First-principles data

[GGA-PBEsol] HfScNi2Al10 (space group I4/mmm, #139) (remark: doubtful): alloy formation enthalpy from the P4/mmm parent compounds HfNiAl5 and ScNiAl5 = -0.278 meV/atom